Computed values

La4S7 [I-42m, No. 121] by r²SCAN => DOS at EF 0.091 per eV per atom
RuCu2O5 [P4mm, No. 99] by r²SCAN+rVV10 => ρ_calc 3.64 g/cc
CoTl2Cl2F2 [C2/m, No. 12] by r²SCAN+U+rVV10 shifted to the HSE06 gap => direct absorption edge (α = 1 μm⁻¹) 4.64 eV, computed energy difference ΔE (absorption onset minus band gap) 0.41 eV, direct absorption edge (α = 10 μm⁻¹) 5.22 eV, optical absorption coefficient for vertical transitions at a wavelength of 589 nm 0.00 per μm, photovoltaic efficiency limit of a 0.5 μm film from direct optical transitions 0.0 %
MgSrP3O2N5 [P21/c, No. 14] by r²SCAN => elastic constant C44 92.7 GPa, elastic constant C55 76.3 GPa, elastic constant C66 87.9 GPa, elastic constant C15 25.8 GPa, elastic constant C25 7.3 GPa, elastic constant C35 34.5 GPa
CoFe4 [I4/m, No. 87] by r²SCAN => elastic constant C11 279 GPa, elastic constant C12 121 GPa, elastic constant C13 151 GPa, elastic constant C33 277 GPa, elastic constant C44 122 GPa, elastic constant C66 74.5 GPa
Co3TiH [Pm-3m, No. 221] by r²SCAN => formation energy from the elements -0.15 eV per atom
Au5InBi [P4/mmm] by r²SCAN => rigidity modulus 15.0 GPa, Young's modulus 43.0 GPa, Poisson's ratio ν 0.43, ρ_calc 14.8 g/cc, bulk modulus B 101 GPa, A^U 0.54
Ag2CuSiTe4 [I-4] by r²SCAN+rVV10 => K0 54 GPa